[CCSD(T) at the basis limit] elimination of COF2 from H2(H3C)Si-OCF3: ΔE‡ = 1.486 eV, E_rxn = -0.070 eV
[MP2 (PySCF)] elimination of CF3COF from (H3SiO)3Si-OCF2CF3: ΔE‡ = 1.595 eV, E_rxn = -0.028 eV
[CCSD(T) at the basis limit] elimination of CF3COF from F3Si-OCF2CF3: ΔE‡ = 1.450 eV, E_rxn = -0.185 eV
[MP2 (Psi4)] the reaction of two HF with F3Si-OH: ΔE‡ = 0.044 eV, E_rxn = -0.270 eV
[CCSD(T) at the basis limit] CF2 inserting at F2Si in an F-capped Si2O2 ring: ΔE‡ = 0.139 eV, E_rxn = -1.744 eV
[OrbMol (a learned potential, on PBE0 structures)] reaction between HF, CH3OH and H3Si–OSiH3: ΔE‡ = 0.073 eV, E_rxn = -0.204 eV
[OrbMol (a learned potential, on PBE0 structures)] elimination of CO2 from H3Si-OCOF: ΔE‡ = 0.968 eV, E_rxn = -0.872 eV
[B3LYP-D4 (PySCF)] the reaction of HF and H2O with F2(HO)Si-OSiH3: ΔE‡ = 0.115 eV, E_rxn = -0.034 eV
[OrbMol (a learned potential, on PBE0 structures)] CO2 leaving F2(HO)Si-OCOF: ΔE‡ = 0.936 eV, E_rxn = -0.911 eV
[CCSD(T) at the basis limit] COF2 leaving H2(H3SiO)Si-OCF3: ΔE‡ = 1.481 eV, E_rxn = -0.097 eV
[MP2 (PySCF, basis: jun-cc-pV(Q+d)Z)] reaction between F2(H3C)Si-OCF3 and HF: ΔE‡ = 1.047 eV, E_rxn = -0.424 eV
[CCSD(T) (PySCF, jul-cc-pV(D+d)Z)] reaction between HF, H2O and F3Si–OSiF3: ΔE‡ = -0.173 eV, E_rxn = -0.211 eV
[OrbMol (a learned potential, on PBE0 structures)] the reaction of two HF with H2(H3C)Si-OSiF3: ΔE‡ = 0.605 eV, E_rxn = -0.187 eV
[OrbMol (a learned potential, on PBE0 structures)] reaction between HF, CH3OH and F3Si–OH: ΔE‡ = -0.237 eV, E_rxn = -0.296 eV
[CCSD(T) at the basis limit] HCOF + F2(H3C)Si–OCF3 exchange reaction: ΔE‡ = 1.425 eV, E_rxn = -0.425 eV
[CCSD(T) at the basis limit] the reaction of HF and CH3OH with H3Si-OH: ΔE‡ = 0.026 eV, E_rxn = -0.439 eV
[OrbMol (a learned potential, on PBE0 structures)] elimination of COF2 from HF2Si-OCF3: ΔE‡ = 1.289 eV, E_rxn = -0.134 eV
[CCSD(T) at the basis limit] elimination of C2F4 from (H3C)3Si-CF2CF3: ΔE‡ = 2.606 eV, E_rxn = 0.156 eV
[OrbMol (a learned potential, on PBE0 structures)] elimination of CH2O from HF2Si-OCH2F: ΔE‡ = 1.316 eV, E_rxn = 0.064 eV
[OrbMol (a learned potential, on PBE0 structures)] COF2 + F3Si–OCF3 exchange reaction: ΔE‡ = 1.753 eV, E_rxn = -0.436 eV
[MP2 (Psi4)] elimination of SiF2 from F(H3C)(H3SiO)Si-SiF3: ΔE‡ = 1.955 eV, E_rxn = 1.131 eV
[OrbMol (a learned potential, on PBE0 structures)] reaction of H2FSi-OSiF3 with two HF molecules: ΔE‡ = 0.169 eV, E_rxn = -0.202 eV
[MP2 (PySCF)] elimination of CF2 from F(HO)(H3C)Si-CF3: ΔE‡ = 1.356 eV, E_rxn = 0.608 eV